Calculated properties

Compound & Space group & Case & Functional & Remark & Energy of substitution [eV] \\
\hline
SrHfO3 & Pnma & Mg substituting for Hf, 1 in 8 & DFT (PBEsol) & - & 7.78 \\
BaH5O3Br & P4/nmm & N substituting for O (1-fold site), 1 in 12 & HSE06+D3(BJ) & doubtful: it includes the strain energy of another functional's geometry & 4.90 \\
Ti4Ir7Si6 & Im-3m & Sc substituting for Ti, 1 in 8 & r2SCAN meta-GGA & - & -1.21 \\
Nb$_6$PtAg & Pm$\bar{3}$ & Au on the Pt site (Au$_{Pt}$), 1 of 4 replaced & WC & doubtful: it includes the strain energy of another functional's geometry & 1.32 \\
Ti$_4$In$_2$C & I4$_1$/amd & Mo on the Ti site (Mo$_{Ti}$) (13-fold site), 1 of 16 replaced & DFT-LDA & doubtful: it includes the strain energy of another functional's geometry & 0.94 \\
CoNiSi$_4$ & Pmmn & Ru on the Co site (Ru$_{Co}$), 1 of 4 replaced & SevenNet-l3i5 (machine-learned potential) & - & 0.20 \\
Na2Pb2S3 & P-1 & Sb substituting for Pb, 1 in 10 & DFT (PBEsol) & - & 1.18 \\
TaSnPtS$_6$ & P1 & vanadium on the Ta site, 1 of 4 replaced & SOGGA & doubtful: it includes the strain energy of another functional's geometry & -0.27 \\
AgIn2AsS2 & I-4m2 & Se substituting for As, 1 in 5 & DFT (PBEsol) & - & -0.12 \\
La4Ni3O8 & I4/mmm & Ge substituting for Ni (site 1 of 2), 1 in 6 & AM05 & doubtful: it includes the strain energy of another functional's geometry & 0.04 \\
In$_8$Te$_3$Se$_3$S$_2$ & Pm & Ga on the In site (Ga$_{In}$) (site 7 of 8), 1 of 16 replaced & optB86b-vdW & doubtful: it includes the strain energy of another functional's geometry & 0.02 \\
Ti$_2$CN & P$\bar{1}$ & P on the C site (P$_{C}$) (site 1 of 2), 1 of 6 replaced & MACE-MPA-0 (machine-learned potential) & - & 1.29 \\